compound, symmetry, method, density of states within about 0.2 eV of the Fermi level [states/eV per atom]
Pd2Al, C2/m, r2SCAN+SOC, 0.265